Simulation summary

| Compound | Space group | Case | Method | Remark | Result |
|---|---|---|---|---|---|
| D03 Fe3Ga | - | substitutional As on the Fe site (next to 4 Fe and 4 Ga), 1 in 24 | optPBE-vdW | doubtful | total spin magnetic moment of the cell 48.83 Bohr magnetons |
| CaGaAlS4 | C2/c | substitutional Sn on the Ga site, 1 in 6 | DFT (LDA) | doubtful: the moment doesn't fit the electron count, so bands are partly filled on this k-mesh | total spin magnetic moment of the cell 0.828 Bohr magnetons; highest spin moment of any atom 0.215 Bohr magnetons |